When the ZrTa2 (10-10) surface [P63/mmc] (9.6 Å thick layer) is calculated with MVS, the calculated band gap is 0.0 eV.
When Ta2NiPd3Au2 [C222] is calculated with r2SCAN meta-GGA, the mean distance from Ni to its 12 nearest neighbours is 2.780 Å.